DFT results

crystal; system; functional; magnetic moment within the departing fragment's atomic spheres at 120.43 fs [μB]; magnetic moment within the departing fragment's atomic spheres at 147.43 fs [μB]; magnetic moment within the departing fragment's atomic spheres at 183.43 fs [μB]; magnetic moment within the departing fragment's atomic spheres at 234.12 fs [μB]; magnetic moment within the departing fragment's atomic spheres at 297.11 fs [μB]; magnetic moment within the departing fragment's atomic spheres at 360.11 fs [μB]
S-for-O substituted monoclinic HfO₂(-111) at 6.9 atoms/nm², from an initially bare slab; recoil ejection of HfS from the surface, kick along the outward normal to the group HfS as a whole with ligands that it shared with its neighbours, which has 4 Hf-S and 1 S-Hf bonds to the surface and whose Hf lies 1.21 Å below the highest atom, 1.31 nm² cell at 0 K, one trajectory after a recoil of 16.34 eV, the departing fragment being the kicked atoms with any ligands that hung on them, less any that have broken away; r²SCAN molecular dynamics; 0.00; 0.06; 0.01; 0.24; 0.17; 0.30